We ran B2GP-PLYP-D3(BJ)//ωB97X-D3(BJ) on the electron-induced heterolysis C2H5Cl → CH2Cl⁺ + CH3⁻ in the gas phase (parent molecule: chloroethane) (remark: not checked against measurements) and found that its 0 K thermochemical threshold energy is 12.45 eV.

When the gas-phase ion-pair formation e⁻ + Si(O)H(OH) → Si(O)H⁺ (rearranged) + OH⁻ + e⁻ is calculated with ωB97M-V//ωB97X-D3(BJ) (remark: not checked against measurements), the 0 K thermochemical threshold energy is 9.72 eV.

We ran CCSD(T)//ωB97X-D3(BJ) on the gas-phase dissociative ionization e⁻ + CF2ClI → CF2Cl⁺ + I + 2 e⁻ and found that its 0 K thermochemical threshold energy is 10.56 eV.

When the gas-phase ion-pair formation e⁻ + RuBr(CO)2 → Ru(CO)2⁺ + Br⁻ + e⁻ is calculated with ωB97M-V//ωB97X-D3(BJ) (remark: not checked against measurements), the 0 K thermochemical threshold energy is 7.40 eV.

We ran ωB97M-V//ωB97X-D3(BJ) on the gas-phase electron–SiH2BrI collision process yielding the SiHBrI⁺ fragment ion, a neutral H atom and 2 free electrons (remark: not checked against measurements) and found that its 0 K thermochemical threshold energy is 11.20 eV.

When the gas-phase dissociative electron attachment e⁻ + Mo(NMe2)3 → Mo(NMe2)2 + NMe2⁻ is calculated with r2SCAN-D4//ωB97X-D3(BJ) (remark: not checked against measurements), the 0 K thermochemical threshold energy is 2.56 eV.

When the gas-phase electron–MgBr(OH) collision process yielding the Mg(OH)⁺ fragment ion, a neutral Br atom and 2 free electrons is calculated with B2GP-PLYP-D3(BJ)//ωB97X-D3(BJ) (remark: not checked against measurements), the 0 K thermochemical threshold energy is 11.59 eV.

When dissociative ionization of gaseous NbOCl2 into NbCl2 + O⁺ + 2 e⁻ by electron impact is calculated with B2GP-PLYP-D3(BJ)//ωB97X-D3(BJ) (remark: not checked against measurements), the 0 K thermochemical threshold energy is 21.16 eV.